First-principles data

- ScGaN2 in P-3m1, on the lattice of InGaN2: DFT (PBEsol) computed direct gap Eg,dir 0.859 eV
- bismuth sulfide Bi₄S₃ in R3̄m, no. 166: r2SCAN+D3(BJ) density 7.733 g/cm3, average nearest-neighbor distance ⟨dNN⟩ 2.854 Å, length of lattice vector a 4.161 Å, c-axis lattice parameter 80.07 Å, average distance from the Bi site to its first coordination shell 2.911 Å [observed: Bi4S3 (ikunolite, R-3m): density = 7.97 g/cm³]
- CoNiGe₂Si₂ in R3m, no. 160: HSE06 hybrid DFT density of states within about 0.2 eV of the Fermi energy 0.150 states/eV per atom
- RbCdInI4Br2 in C2: rev-vdW-DF2 computed direct gap Eg,dir 1.940 eV
- zinc chromium sulfide Zn₂CrS₄ in Aem2, no. 39: r2SCAN+rVV10 computed Eg 0.00 eV
- palladium platinum germanide Pd₂Pt₄Ge₃ in Amm2, no. 38, +1% strain applied along the [010] axis: PET-OMat-S (machine-learned potential) energy difference ΔE with respect to the unstrained lattice 0.473 meV/atom, uniaxial stress (tension positive) 0.932 GPa
- HfMoCN in P3m1, no. 156: RPA@r2SCAN enthalpy of formation -0.44 eV/atom
- lead cadmium tin selenide Pb₂Cd₂SnSe₅ in P1̄, no. 2, ordered, space group P1̄, 60% unlike pairs: DFT (PBEsol) mean atomic volume 25.5 Å^3/atom
- intermetallic BaRh₃Ni₂ in P6/mmm, no. 191: HSE06 hybrid DFT mean atomic volume 16.6 Å^3/atom
- Cd₇S₅SeTe in R3m, no. 160: r2SCAN meta-GGA mean atomic volume 21.8 Å^3/atom
- sodium silver hafnium telluride NaAg₃HfTe₄ in P4̄3m, no. 215: DFT (PBEsol) elastic modulus C44 3.00 GPa, Poisson's ratio (Voigt–Reuss–Hill average) 0.425, longitudinal sound velocity vl (polycrystalline) 2.549 km/s, transverse sound velocity vt of the polycrystalline aggregate 0.922 km/s, Debye temperature derived from elastic moduli 99.18 K
- Cr6AlP in Pm-3: SevenNet-l3i5 (machine-learned potential) bulk modulus K 274 GPa
- AgAuNiSn in P3m1, at 10 GPa: HSEsol (remark: doubtful) average Fermi velocity 5.713 10⁵ m/s
- intermetallic FePtNiCu in I4̄m2, no. 119, cell parameters taken from FePtPdCu: vdW-DF2 density of states within about 0.2 eV of the Fermi energy 0.621 states/eV per atom, average Fermi velocity 3.745 10⁵ m/s, degree of spin polarisation around EF -53.69 %, largest local spin magnetic moment μ_spin 3.076 μB
- Pb₅ZnSeTe₅ in P3m1, no. 156: WC computed Eg 0.60 eV
- In₂AsBi in I4̄2d, no. 122: SevenNet-0 (machine-learned potential) lowest optical-branch frequency at the BZ center (negative for an imaginary mode) 38.49 cm-1
- Pb₄SnS₃Se₂ in I4/mmm, no. 139, -1% strain applied along the [110] axis: HSE06 hybrid DFT mean lateral strain ε_lat 0.102 %
- intermetallic V₃Re₅ in P4/mmm, no. 123: r2SCAN meta-GGA density 16.01 g/cm3, average nearest-neighbor distance ⟨dNN⟩ 2.614 Å, length of lattice vector a 3.037 Å, c-axis lattice parameter 12.19 Å, average nearest-neighbor distance at the 8-coordinate Re site 2.645 Å
- Zn2Co in C2/m: PET-OMat-S (machine-learned potential) enthalpy of formation -0.01 eV/atom
- TeAsBr in P3m1, no. 156: CAM-B3LYP computed direct gap Eg,dir 3.712 eV
- ScAg₂AsS₄ in P2/m, no. 10: DFT (PBEsol) Debye temperature derived from elastic moduli 269.6 K
- TlAlF6 in R-3: vdW-DF-cx Debye temperature derived from elastic moduli 320.5 K
- C₄H₉N₇ in P2₁/m, no. 11: HSE06+D3(BJ) computed Eg 6.49 eV
- Sr₄SiGe₃ in Cm, no. 8: BEEF-vdW density of states within about 0.2 eV of the Fermi energy 0.355 states/eV per atom